DFT results

Crystal	Symmetry	Method	Average volume per atom [Å3/atom]
ZnIn₂SnP₄	Pmn2₁	r2SCAN+rVV10	23.9